Calculated properties

Formula, Space group, Case, Functional, Remark, Defect formation energy [eV]
Co4NiCu, "R3, #146", "C(i)⁰, 24-atom cell, from the pure elements", r²SCAN, doubtful, 1.6
Ti4VAl2C3, "R3m, #160", "Va(C)⁰ (site 2 of 3), 40-atom cell, from the pure elements", vdW-DF2, doubtful: it includes the strain energy of another functional's geometry, 2.2
RuNi6Zn, "P4/mmm, #123", "V(Ru)⁰, 32-atom cell, from the pure elements", PET-OMat-S (machine-learned potential), -, 1.1
SrAu2Ga2, "P4/nmm, #129", "V(Au)⁰ (4-fold site), 30-atom cell, from the pure elements", r²SCAN+SOC, doubtful: it includes the strain energy of another functional's geometry, 1.1
Zr2VAl3, "R-3m, #166", "Va(Al)⁰, 24-atom cell, from the pure elements", HSE06, doubtful: it includes the strain energy of another functional's geometry, 2.9
Ti2Rh9Cu, "P4/mmm, #123", "V(Ti)⁰, 48-atom cell, from the pure elements", r²SCAN, -, 4.8
Pt2Ni12Si7, "P-6, #174", "V(Pt)⁰ (site 2 of 2), 42-atom cell, from the pure elements", r²SCAN, -, 1.1
Mo2AsP, "P-6m2, #187", "V(P)⁰, 36-atom cell, from the pure elements", r²SCAN+D3(BJ)-ATM, -, 3.9
MgYPd2, "P4/mmm, #123", "V(Y)⁰, 32-atom cell, from the pure elements", OFR2, doubtful: it includes the strain energy of another functional's geometry, 2.5
Mg2Zn3S4Se, Cm, "neutral S vacancy (site 2 of 4), 30-atom cell, from the pure elements", SCAN+rVV10, doubtful: it includes the strain energy of another functional's geometry, 4.4
Ca4Zn3In, "I4/mmm, #139", "V(Ca)⁰, 32-atom cell, from the pure elements", LDA, doubtful: it includes the strain energy of another functional's geometry, 2.1
ScInGaN3, "C2, #5", "In(Ga)⁰ (site 2 of 2), 36-atom cell, from the pure elements", PBEsol, -, 0.7